Calculated properties

Formula, Symmetry, System, Functional, Remark, Result
SrCaMgAsSb, "Cmc21, #36", -, MS1, -, hole mass (harmonic mean over directions) 0.680 m_e
LaPbSbO6, "P312, #149", -, LMBJ, doubtful, hole mass (harmonic mean over directions) 3.008 m_e
KTaSe2, "P-6m2, #187", -, GGA-PBEsol, -, hole mass (harmonic mean over directions) 0.649 m_e; shear modulus (Hill average) 39.10 GPa; Young's modulus (Hill average) 98.03 GPa; elastic constant C11 124.7 GPa; elastic constant C12 43.45 GPa
In6P3As2Sb, "Pmm2, #25", -, r²SCAN, doubtful: the gap is so narrow that the bands may be inverted, hole mass (harmonic mean over directions) 0.071 m_e
Ga4PAs2Sb, "I-4, #82", -, TASK, -, hole mass (harmonic mean over directions) 0.152 m_e
Ca6GeO8, Fm-3m, -, r²SCAN, -, hole mass (harmonic mean over directions) 1.480 m_e
NaCl-type caesium fluoride, -, +1.5% equibiaxial strain in (001), GGA-PBEsol, -, "hole mass (harmonic mean over directions) 1.765 m_e; energy relative to the unstrained cell 1.782 meV/atom; mean in-plane stress, positive in tension 0.724 GPa"
Sn2Ge2STeSe2, "Pm, #6", -, r2SCAN+rVV10, -, hole mass (harmonic mean over directions) 1.355 m_e; highest zone-centre vibration of the computed cell 258.1 cm⁻¹; energy of mixing from Sn2Ge2SSe3 and Sn2Ge2STe3 in the Pm structure -0.699 meV/atom
Mg3Al2Se6, "R3, #146", -, rSCAN, -, hole mass (harmonic mean over directions) 1.562 m_e
RbTaOI4, C2, -, GGA-PBEsol, -, hole mass (harmonic mean over directions) 0.848 m_e
MgMn3STe3, "C2, #5", -, r²SCAN, -, hole mass (harmonic mean over directions) 0.772 m_e; shear modulus (Hill average) 14.59 GPa; Young's modulus (Hill average) 39.22 GPa; largest spin moment on one atom 4.436 μB; Poisson's ratio (Hill average) 0.344; longitudinal speed of sound in a polycrystal 3.769 km/s
In5GaAsP3Sb2, "P1, #1", -, HISS, -, hole mass (harmonic mean over directions) 0.145 m_e; energy of mixing from In5GaP4Sb2 and In5GaAs4Sb2 in the C222 structure 1.436 meV/atom
LaSbO4, C2/c, -, GGA-PBEsol, doubtful, hole mass (harmonic mean over directions) 2.958 m_e
Ca2VI6, "P-31m, #162", -, vdW-DF2, doubtful, hole mass (harmonic mean over directions) 6.269 m_e
KTaF6 (potassium hexafluorotantalate(V)), "R-3m, #166", -, GGA-PBEsol, -, hole mass (harmonic mean over directions) 3.743 m_e; shear modulus (Hill average) 4.45 GPa; Young's modulus (Hill average) 12.18 GPa; elastic constant C11 27.34 GPa; elastic constant C12 20.78 GPa
K2Na2Mg3ZnP4, "Fmm2, #42", -, AM05, doubtful, hole mass (harmonic mean over directions) 0.699 m_e